With DFT-r2SCAN, we obtain for VGe (P2_13, cubic) a volume of 14.2 Å³/atom.
Calculations on Ba11Sr4YO16 (I4/mmm, tetragonal) with r2SCAN0 yield a calculated bandgap energy of 0.00 eV.
With DFT-r2SCAN, we obtain for antifluorite dirubidium telluride a volume of 52.1 Å³/atom.
Calculations on CuZnGaSe3 (Cm, monoclinic) with derived from HSE06, and from the study of doping limits (r2SCAN, against HSE06's band edges) yield an energy difference between the n-type and p-type doping limits of 0.95 eV.
With DFT-r2SCAN, we obtain for Cu6SnWS8 (P-4m2, tetragonal) a ρ of 5.21 g/cm^3, an E_hull (compound itself excluded from the hull) of 51 meV/atom and an E_coh per atom of 4.08 eV atom⁻¹. When Cu6SnWS8 (kiddcreekite, F-43m) is measured, the density is 4.88 g/cm³ (calculated from X-ray cell).
With DFT-r2SCAN, we obtain for scheelite SrWO4 (I41/a) an electron polaron hopping barrier of 0.36 eV.
Calculations on SiAsS (P-1, triclinic) with DFT-HSE06 yield a calculated direct band gap of 2.53 eV.
With DFT-r2SCAN, we obtain for BaAu2O4 (I4_1/a, tetragonal) a net magnetization of 0.00 μB/atom.
Calculations on an isolated Au solute atom in ScTi4N6 (Cmcm, orthorhombic) with DFT-r2SCAN yield an E_sol(Au_Ti) of 3.89 eV, a ΔH_sol(Au on Ti site) at saturation of 3.89 eV and an Au_Ti defect relaxation volume ΔV_rel of 8.3 Å^3.
Calculations on Cu2InGaS4 (I-42m) with the study of doping limits (r2SCAN, against HSE06's band edges) yield an n-type pinning energy below the CBM of 0.01 eV and an E_pin(p-type) − E_VBM of -0.24 eV.
Calculations on La11V4O26 (P1, triclinic) with r2SCAN+U (remark: the magnetic order is undecided) yield a net magnetization of 0.02 μB/atom.
Calculations on LaNi2Si (Cmcm, orthorhombic) (slab: large) with DFT-r2SCAN (remark: +4.13 eV on another face) yield a r²SCAN adsorption energy difference ΔE_C* − ΔE_O* of 3.74 eV.
Calculations on CrSiTe3 (R-3) with r2SCAN+rVV10 yield an energy barrier for interlayer sliding of 1.59 meV/Å² and a barrier height for layer gliding (at the higher-barrier gap where there are two) of 1.59 meV/Å².
With r2SCAN+rVV10, we obtain for the (0001) surface of hexagonal Rb3Bi (P63/mmc) a surface formation energy of 0.22 J/m^2.
With DD-r2SCANH with spin-orbit coupling, we obtain for GaAl2N3 (Cmc2_1, orthorhombic) a DD-r²SCANH direct–fundamental gap difference E_g,dir − E_g of 0.00 eV.
With DFT-r2SCAN, we obtain for ScNbRu2 (Fm-3m) a calculated bandgap energy of 0.00 eV.
Calculations on a (0 0 1)-oriented surface of lithium chromium titanium oxide (LiCrTiO4) (P4_322, tetragonal) (on: anion) with r2SCAN+U yield an adsorption energy of atomic hydrogen on a surface anion of -0.16 eV.
Calculations on a F_i center in ordered Ga0.5Al0.5Sb (P-4m2, tetragonal) with a hydrogen-like model (on r2SCAN+rVV10's band mass) (remark: a hydrogen-like estimate) yield a defect acceptor level above the valence band edge of 0.02 eV and a deepest defect level measured from the nearest band edge of 0.02 eV.
With a search for hops corrected in HSE06 (with a learned potential, which alone relaxed some or all structures), we obtain for InAlO3 (P6_3/mmc, hexagonal) (remark: here with no correction for the supercell's size) a HSE06 migration energy for three-dimensional vacancy-mediated O diffusion of 1.63 eV.
Calculations on a (1 0 0)-oriented surface of MgPd5Sb (P4/mmm, tetragonal) with DFT-r2SCAN yield a work function Φ of 4.51 eV.
With DFT-r2SCAN, we obtain for a (2 1 1)-oriented surface of Zr4Os2C (Fd-3m, cubic) an E_ad (intact H2, r2SCAN) of -0.41 eV.
With DFT-PBEsol, we obtain for V3GeN (Cmcm) a shear modulus μ of 91 GPa and a Young's modulus of 238 GPa.
With DFT-PBEsol, we obtain for HgCdTe2 (P-4m2) a volume of 34.3 Å³/atom.
With DFT-r2SCAN, we obtain for a (1 0 0)-oriented surface of ScIn7Si8O28 (C2, monoclinic) a surface formation energy of 1.50 J/m^2.
Calculations on ordered GeSe0.25S0.75 (P-1, triclinic) with DFT-r2SCAN yield a compression modulus of 23 GPa.
With r2SCAN, against HSE06's band edges, we obtain for a H_i center in Y3Si6N11 (P4bm, tetragonal) a position of the defect's donor level below E_CBM of 1.83 eV, a deepest defect level measured from the nearest band edge of 1.83 eV, a defect acceptor level above the valence band edge of 2.48 eV and a H⁺ interstitial formation energy at the valence band edge of -0.93 eV.
With r2SCAN+rVV10, we obtain for ZrTi2Ga5 (P4/mbm, tetragonal) a volume of 16.2 Å³/atom.
Calculations on IrB2 (C2/m) with DFT-r2SCAN yield a volume of 9.3 Å³/atom.
Calculations on a (1 1 0)-oriented surface of thorium (Th) (Fm-3m, cubic) with DFT-r2SCAN yield a surface formation energy of 1.31 J/m^2.
Calculations on the (0001) surface of LaRh3 (P63/mmc) with DFT-r2SCAN yield a work function Φ of 2.56 eV.
Calculations on Ba24Sr11CuO36 (Pm, monoclinic) with r2SCAN0 (remark: the magnetic order is undecided) yield a highest magnetic moment on any atom of 0.71 μB and a saturation magnetic polarisation J_s of 0.01 T.
With DFT-r2SCAN, we obtain for Ti5C3Se2 (R-3m) a net magnetization of 0.00 μB/atom.